Task: estimate the rev-vdW-DF2//r2SCAN+rVV10 result for tricarbonyl(trimethylenemethane)ruthenium adsorbed on a full inhibitor layer of butanal (bound by butanal → C4H7O* + ½ H2; 5.9 per nm²), less one molecule per cell, on Mo (110), bare (A = 1.54 nm² per cell) (remark: not checked against measurements).
Answer: molecular adsorption energy (negative if bound) -0.29 eV

Q: What does PBE0-D3(BJ)//ωB97X-D3(BJ) give for the gas-phase ion-pair formation e⁻ + MgS → Mg⁺ + S⁻ + e⁻ (remark: not checked against measurements)?
A: The 0 K thermochemical threshold energy is 7.59 eV.